Computed values

crystal  symmetry  functional  transverse speed of sound in a polycrystal [km/s]  elastic Debye temperature [K]
triclinic Bi₅SbWO₁₂  P1  MACE-MPA-0 (machine-learned potential)  1.774  235.8
Ga5N2P3  Imm2  DFT-PBEsol  3.634  475.0
triclinic RbK₃I₄Br₂Cl₂  P1  DFT-PBEsol  1.143  112.4
InAl5As4P2  P3m1  DFT-PBEsol  3.183  372.3